Calculated properties

CH3OH* decomposition into CH3* and OH* on the Mo(110) surface carrying 2.3 acac groups per nm² (1.75 nm² cell, acac: acetylacetonate) was studied in rev-vdW-DF2 (remark: not checked against measurements; the layer rearranges into a lower form than its reference; the layer has a lower arrangement that the search missed), where its surface reaction energy ΔE, each adsorbate in its own cell equals -1.70 eV.
a Si DB backed by three Si atoms near the Si(001)/HfO2 interface (0.6 Å into the Si from interface 1, the upper (001) face of Si against HfO2, total charge 0, reaction: Si-H + H′2 → Si-H′ + HH′) was studied in HSE (remark: one path at one site in one model; an end point may not be fully relaxed; more than one step, with one saddle converged; this method missed its lab check), where its forward energy barrier equals 2.26 eV and its Ea,rev equals 2.17 eV.
Within DD-PBE0 on r²SCAN geometries, interstitial Ir in a-SiN:H with 20 at.% H (q = +1, mean over supercells) (remark: not checked against measurements; the glass is a bond-switching model; a lower path may be missing) is found to have a barrier to diffuse 10 Å from its lowest-energy site of 4.24 eV.
Within transition-state theory on r²SCAN+rVV10, the etch step (*Ge)(*GeH)2Ge(NH2) + HCl(g) → (*Ge)(*GeH)GeCl(NH2) + *GeH2 (HCl breaking the Ge-Ge chain bond) on (110) surface of germanium with every outermost atom terminated by a single hydrogen atom (lateral cell size: 1.36 nm²) (remark: this method missed its lab check on barriers; a higher saddle may lie on the way; a proton is already shared or passed in the adsorbed state) is found to have a log10 of the rate constant in s⁻¹ for passage from the adsorbed state through the TS at 25 °C of -18.8, a log10 of the rate constant in s⁻¹ for passage from the adsorbed state through the TS at 250 °C of -5.1 and a log10 of the rate constant in s⁻¹ for passage from the adsorbed state through the TS at 600 °C of 2.3.
One triplet O2 molecule in amorphous-phase MgAl2O4 (at one cell's bottleneck, in a ring of 3 Al, 2 Mg and 5 O atoms, centred 1.61 Å from the nearest atom of the undisturbed glass, closest contact O to O 2.21 Å) was studied in rev-vdW-DF2 on r²SCAN+rVV10 geometries (remark: not checked against measurements; a learned potential made the glass; bonds of the glass change; the search can miss sites where the gas takes an electron or reacts; for the intact gas, which may also react with the glass; the gas is partly an ion, which semilocal DFT favours; a lower path may be missing), where its Ea for permeation (highest transition state on the easiest route through the glass vs. the free gas) equals 2.99 eV and its diffusion barrier (highest point on the lowest-barrier path through the glass, relative to the lowest-energy site) equals 2.52 eV.
Si diffusion along the (11-21)[1-100] symmetric tilt grain boundary in hcp Ru was studied in RPBE (remark: the same calculation in r2SCAN missed its lab check), where its energy of substitutional Si relative to the lowest-energy Si configuration there equals 0.00 eV and its E(Si_Ru + V_Ru pair) − E(most stable Si state there) equals 1.60 eV.
SiCl3F adsorbed on the NiSi (010) facet terminated by nickel and silicon (b axis shortest, c axis longest) was studied in detailed balance with unit sticking on rev-vdW-DF2 (remark: this method missed its lab check on binding energies), where its log10 of the desorption rate constant in s⁻¹ at 200 °C equals 12.7, its log10 of the desorption rate constant in s⁻¹ at 300 °C equals 13.2 and its log10 of the desorption rate constant in s⁻¹ at 400 °C equals 13.5.
A Na substitutional on Al (NaAl) in α-Al2O3 (charge -2, C3 symmetry, atom: the defect's Na, with 6 O as neighbours) was studied in PBEsol at r²SCAN's lattice, where its largest wavenumber from the one-atom partial Hessian (rest of the lattice frozen) equals 418 cm^-1.
Within PBEsol + Landauer transport, O at the Σ3 (112)[1-10] symmetric tilt grain boundary in fcc Ir (interstitial, 5.52 solute atoms per nm²) (remark: the same calculation in r2SCAN missed its lab check on pure metals' clean boundaries; may not be converged) is found to have a change in specific resistance relative to the clean grain boundary of 0.099 fΩ m², an areal resistance of 0.662 fΩ m², an average probability of electron reflection of 57.1 % and a Landauer conductance per unit cross-sectional area of 0.8632 ×10¹⁵ S/m².
Within r²SCAN, Be substituting for Al at the Al core of a 30° Shockley partial in AlAs (space group F-43m) (Burgers vector 1/6⟨112⟩, line along ⟨110⟩, glide plane (111), core structure: glide set, with its core atoms paired along the line, one defect per 16.1 Å of line) is found to have a shortest interatomic distance to Be at the core in charge state +1 of 2.19 Å, a Löwdin charge on Be at the dislocation core in charge state +1 of 1.35 e, a distance r from the core center, most stable site, charge state +1 of 0.6 Å and a Voronoi excess volume, before segregation, of its most favourable core site at charge +1 of 1.9 %.
Within r²SCAN, an O atom (bonded to 3 Ga; 2.77 Å from the defect) at an O vacancy (charge +2; the missing O was bonded to 3 Ga; nearest metals Ga at 1.6 Å, Ga at 2.0 Å, Ga at 2.1 Å, Ga at 3.6 Å and Ga at 3.6 Å) in Ga2O3 with an amorphous structure (remark: not checked against measurements; a learned potential made the glass; includes a lasting rearrangement of the glass; without the cell's charged background, about 0.2 eV higher per unit of positive charge; with the core hole its sign may differ) is found to have an O 1s binding energy shift without final-state effects, relative to the O average in the defect-free film of 0.00 eV and an initial-state O 1s core-level binding energy shift relative to the same atom in the defect-free structure of 0.26 eV.
Within PBEsol on HSE06 geometries, the S–O complex (SAs–OAs) in GaAs (charge +1, spin 1/2, about Cs symmetry, nucleus: Ga with 4 As at 2.45 Å, 4.08 Å from the atom with the most spin, mean of 2 alike) (remark: this charge is never the stable one) is found to have an integrated spin magnetization in the atom's Voronoi volume of 0.025 electrons.
a single Al adatom at a B-type step on Al(111) with Ge in every other edge site was studied in transition-state theory on RPBE with r²SCAN+rVV10's prefactor (remark: the same calculation in r2SCAN+rVV10 missed its lab check on barriers; the adatom is metastable, as it's lower once it enters or rearranges the surface; the added element's arrangement is assumed), where its hop frequency per pathway along the bottom of the step at 25 °C equals 2.1e+08 s⁻¹, its hop frequency per pathway along the bottom of the step at 100 °C equals 1.4e+09 s⁻¹, its hop frequency per pathway along the bottom of the step at 250 °C equals 1.3e+10 s⁻¹ and its hop frequency per pathway along the bottom of the step at 400 °C equals 4.4e+10 s⁻¹.
Within rev-vdW-DF2, the reaction RhCl(CO)2* → Rh(CO)2* + Cl* on Si-terminated MnP-type RhSi(011) (axes b < a < c) precovered with 7.6 CH3 per nm² (periodic surface cell of 1.58 square nanometres) (remark: this method missed its lab check on clean surfaces' barriers; the surface itself rearranges; the layer rearranges into a higher form than its reference, and a lower one may exist; the barrier may be too high, as the path starts above the reactants' lowest state; the search may have missed a lower arrangement of the layer) is found to have an ETS − EIS, with the adsorbed reactant as initial state of 0.51 eV.
Within RPBE//rev-vdW-DF2, atomic Si adsorbed on Si-terminated NbSi2(10-12) precovered with 3.9 N per nm² (periodic surface cell of 1.53 square nanometres) (remark: the same calculation in rev-vdW-DF2 missed its lab check on clean surfaces; the surface itself rearranges; the layer rearranges into a lower form than its reference; the search may have missed a lower arrangement of the layer) is found to have a ΔEf [SiH4(g)/H2(g) reference] of 0.28 eV and a weakening of adsorption relative to the clean surface (positive if weaker) of 0.42 eV.
The N–Li complex (NO–LiZn) in InGaZnO4 (space group P2/m) (cation-ordered structure, O site coordinated by 2 Ga + 2 Zn, average distance 2.03 Å, total magnetic moment 0 μB for q = 0 and 1 μB for q = -1, metastable configuration for q = 0) was studied in HISS + one-dimensional multiphonon theory with HSE06 coupling (remark: one charge is never the lowest (negative U); a lower electronic state was found; other routes probably dominate; near or past the s-wave limit, so it only shows fast capture; such values missed their lab check badly, and real capture can be far faster), where its σp(T = 300 K) for direct multiphonon capture of a hole at a defect of charge -1 equals 2.4e-14 cm².